Simulation summary

Compound; Symmetry; Case; Functional; Remark; E_surf [J/m^2]
barium magnesium silver silicide (BaMg2AgSi); I4mm; (100) slab, 6.8 Å film; vdW-DF2; doubtful: it includes the strain energy of another functional's geometry; 0.73
Pb5S4Te; Immm; (100) surface, 8.5 Å film; vdW-DF3-opt1; doubtful: it includes the strain energy of another functional's geometry; 0.44
Mg-La-Pd-In compound MgLaPd4In2; R-3m; (11-20) slab, 6.8 Å film; DFT-LDA; doubtful: it includes the strain energy of another functional's geometry; 1.28
L12 TiPt3; Pm-3m; (311) surface, 5.9 Å film; r2SCAN+SOC; doubtful: it includes the strain energy of another functional's geometry; 2.34
Ca-Cu-Al compound CaCuAl; I4/mmm; (100) slab, 8.6 Å film; optB86b-vdW; doubtful: it includes the strain energy of another functional's geometry; 1.06
Au2Cu3InSn6; R-3; (11-20) surface, 7.5 Å film; HSE12s; doubtful: it includes the strain energy of another functional's geometry; 0.61
Hf2AlSi2; Immm; (100) surface, 5.7 Å film; PET-OMat-S (machine-learned potential); -; 1.68
magnesium germanide (Mg3Ge2); P43212; (100) slab, 10.6 Å film; DFT-LDA; doubtful: it includes the strain energy of another functional's geometry; 0.74
Y5PdIn4; P4/mmm; (110) surface, 5.0 Å film; DFT-LDA; doubtful: it includes the strain energy of another functional's geometry; 1.18
Ag-Cu-Al compound Ag2CuAl2; Imm2; (010) slab, 7.5 Å film; r2SCAN meta-GGA; -; 1.26
Rh-Zn compound Rh5Zn; P4/mmm; (101) slab, 10.5 Å film; r2SCAN meta-GGA; -; 2.32
titanium vanadium germanide (TiVGe); Pnma; (100) slab, 6.6 Å film; MACE-MPA-0 (machine-learned potential); -; 2.32